Computed values

An ordered monolayer of the silanetriol C12H28O3Si (O-H* + R-Si(OH)3 → O-Si(OH)2R* + H2O, R = dodecyl) on hydroxylated monoclinic HfO2(-111), with 2.3 terminal OH and 2.3 bridging OH per nm² (4.58 molecules per nm², 2 per cell) was studied in rev-vdW-DF2 (remark: not checked against measurements; the silanes aren't cross-linked), where its reaction energy per molecule (from the uncoated surface and the gas, negative if favourable) equals -1.90 eV and its reaction energy per area (from the uncoated surface and the gas, negative if favourable) equals -8.7 eV/nm². Ca at the Σ9 (114)[1-10] symmetric tilt grain boundary in bcc Mo (substituting on the most compressed Mo site, one solute atom per 0.84 nm²) was studied in r2SCAN (remark: this method missed its lab check), where its segregation energy from a substitutional site in bulk Mo (negative if bound) equals 0.60 eV.